Compound	Space group	Case	Functional	Remark	γ_surf [J/m^2]
La4N2O3(010) slab	C2/m	t_film = 5.5 Å	r2SCAN+rVV10	-	1.39
chalcopyrite ZnSnN2(110) slab	-	t_film = 6.7 Å	HSE06	-	1.62
orthorhombic CaZrO3(001) slab	Pnma	t_film = 5.6 Å	HSE03	doubtful: it includes the strain energy of another functional's geometry	1.17
Pt5Cu6Zn(001) slab	Immm	t_film = 5.7 Å	PBEsol	-	2.07
AgCuAl2S4(100) slab	I-42m	t_film = 8.0 Å	r2SCAN+D3(BJ)-ATM	-	1.39
MgCdZn2Se4	Cm	(010) surface, 10.3 Å film	r2SCAN+D3(BJ)-ATM	doubtful: it includes the strain energy of another functional's geometry	0.52
Cu2CdGeSSe3(010) slab	Cm	t_film = 12.0 Å	r2SCAN+D3(BJ)	-	0.73
Mn2Sn3O8(110) slab	C2/m	t_film = 10.5 Å	MACE-MPA-0 (machine-learned potential)	-	0.95
Ca2AlSi(010) slab	Amm2	t_film = 11.1 Å	PBEsol	-	0.97
Zr3Co2PdAl3(10-10) slab	P-62m	t_film = 18.0 Å	vdW-DF-cx	doubtful: it includes the strain energy of another functional's geometry	2.54
CoPt5Ni4(110) slab	P4/mmm	t_film = 3.8 Å	SevenNet-0 (machine-learned potential)	-	1.94
YPt5Al2	I4/mmm	(100) surface, 4.1 Å film	optB88-vdW	doubtful: it includes the strain energy of another functional's geometry	1.76
CaBSi(11-20) slab	P-6m2	t_film = 10.6 Å	HISS	doubtful: it includes the strain energy of another functional's geometry	1.61
Cs2BiF6	Fm-3m	(111) surface, 5.4 Å film	PBEsol	-	0.06
CaIrO3(0001) slab	R-3	t_film = 14.5 Å	MACE-MPA-0 (machine-learned potential)	-	0.65
ZrCoSi(010) slab	Pnma	t_film = 7.6 Å	PET-OMat-S (machine-learned potential)	-	2.26